First-principles data

Within r²SCAN, MgRu5 (Pm, monoclinic) is found to have a volume of 15 Å³/atom.